monoclinic MnOF$_{2}$ (P2$_{1}$/c, No. 14), (010) face, d$_{slab}$ = 4.9 Å by r²SCAN → electron affinity 5.68 eV
alpha-Mg$_{2}$C$_{3}$, (001) face, d$_{slab}$ = 7.4 Å by MS-PBEl → electron affinity 2.22 eV
monoclinic Ba$_{2}$AlSiP (P2$_{1}$/m, No. 11), (010) face, d$_{slab}$ = 4.3 Å by HSE06 → electron affinity 1.45 eV
monoclinic Mg$_{2}$GeSiO$_{6}$ (P2$_{1}$/c, No. 14), (010) face, d$_{slab}$ = 7.6 Å by PBEsol+D3(BJ) → electron affinity 3.59 eV
AgAlO$_{2}$, (100)-oriented slab, t ≈ 11 Å, outermost Ag atoms replaced with Cu by HSE12+SOC → electron affinity 3.84 eV
rhombohedral ZnS$_{2}$C$_{2}$O$_{6}$F$_{6}$ (R$\bar{3}$, No. 148), nanosheet, 2 ML by MVS → electron affinity 1.19 eV
monoclinic ScBiS$_{2}$ (C2/c, No. 15), (010) face, d$_{slab}$ = 5.5 Å by r²SCAN → electron affinity 4.34 eV
Ge2O3, S substituting for O in a sheet, 1 in 18 by rMS-RPBEl (remark: doubtful) → electron affinity 2.19 eV
trigonal Al$_{4}$PAsSb$_{2}$ (P3m1, No. 156), (11$\bar{2}$0) face, d$_{slab}$ = 6.2 Å by HISS → electron affinity 4.30 eV
tetragonal CrBr$_{2}$ (P4$_{2}$/mnm, No. 136), (001) face, d$_{slab}$ = 7.5 Å by vdW-DF-cx → electron affinity 5.09 eV
CdHg2ZnS4 (I-42m), (100) surface, 14.3 Å film by mBEEF → electron affinity 5.67 eV
Fr2NaAlCl6 (Fm-3m), (110) surface, 10.9 Å film by r²SCAN → electron affinity 2.36 eV